{"formula": "alpha-bismuth", "xc": "r2SCAN+D4", "mean density of states in a window of roughly ±0.2 eV centred on E_F [states/eV per atom]": 0.069}
{"formula": "TiO (titanium monoxide)", "case": "slab model of the (10-11) surface, about 7 Å thick, with Se for the outermost O", "xc": "AM05", "mean density of states in a window of roughly ±0.2 eV centred on E_F [states/eV per atom]": 0.696}
{"formula": "PtPdZn2", "sg": "Cmcm", "case": "(110) surface, 10.4 Å film", "xc": "PBE", "remark": "doubtful", "mean density of states in a window of roughly ±0.2 eV centred on E_F [states/eV per atom]": 0.344}
{"formula": "RuPt", "sg": "P-6m2", "xc": "r2SCAN", "mean density of states in a window of roughly ±0.2 eV centred on E_F [states/eV per atom]": 1.327, "mean magnitude of the group velocity on the Fermi surface [10⁵ m/s]": 3.700}
{"formula": "VCoB2", "sg": "I-4m2, tetragonal", "xc": "vdW-DF-cx", "mean density of states in a window of roughly ±0.2 eV centred on E_F [states/eV per atom]": 0.496}
{"formula": "(110)-oriented MoGeSi surface", "sg": "I4mm, tetragonal", "case": "9.3 Å film", "xc": "PBE", "mean density of states in a window of roughly ±0.2 eV centred on E_F [states/eV per atom]": 0.583}
{"formula": "(110)-oriented TaMnIrAl surface", "sg": "F-43m, cubic", "case": "4.3 Å film", "xc": "LDA", "remark": "doubtful", "mean density of states in a window of roughly ±0.2 eV centred on E_F [states/eV per atom]": 1.121}
{"formula": "(10-11)-oriented LaAu2 surface", "sg": "P6/mmm, hexagonal", "case": "13.5 Å film", "xc": "LDA (VWN)", "mean density of states in a window of roughly ±0.2 eV centred on E_F [states/eV per atom]": 0.827}
{"formula": "(001)-oriented WMoC surface", "sg": "P21/c, monoclinic", "case": "12.2 Å film", "xc": "r2SCAN+rVV10", "mean density of states in a window of roughly ±0.2 eV centred on E_F [states/eV per atom]": 0.567}
{"formula": "HfZrNbTe6", "sg": "Cm", "case": "sheet, 2 layers", "xc": "PBE+D3(BJ)", "mean density of states in a window of roughly ±0.2 eV centred on E_F [states/eV per atom]": 0.535}
{"formula": "(001)-oriented CrB-type strontium monosilicide surface", "case": "6.1 Å film", "xc": "r2SCAN+rVV10", "mean density of states in a window of roughly ±0.2 eV centred on E_F [states/eV per atom]": 1.053}
{"formula": "TiSe (titanium monoselenide)", "sg": "Pnma, orthorhombic", "case": "(001) facet, 12.5 Å film", "xc": "optB86b-vdW", "remark": "doubtful: this method may have relaxed the cell to another structure than the given one", "mean density of states in a window of roughly ±0.2 eV centred on E_F [states/eV per atom]": 1.214}